DFT results

DFT-r2SCAN predicts that trigonal ZrTi2N3 in P-3m1 has a density of states within about 0.4 eV of the Fermi level of 0.375 states/eV per atom. DFT-PBE gives monoclinic Ni4GeSi3 in Pm a density of states within about 0.4 eV of the Fermi level of 0.281 states/eV per atom. DFT-PBEsol gives orthorhombic NbMoTi2Si4 in Pmm2 a density of states within about 0.4 eV of the Fermi level of 0.531 states/eV per atom. AM05 gives a neutral Te vacancy in PtSeTe in P3m1 (27-atom cell) a density of states within about 0.4 eV of the Fermi level of 0.415 states/eV per atom.